compound; symmetry; theory; mean Bader charge on scandium atoms [e]; mean Bader charge on magnesium atoms [e]; mean Bader charge on gold atoms [e]; mean Bader charge on aluminum atoms [e]
Sc2MgAu4Al; R-3m; DFT-r2SCAN; 1.66; 1.60; -1.57; 1.38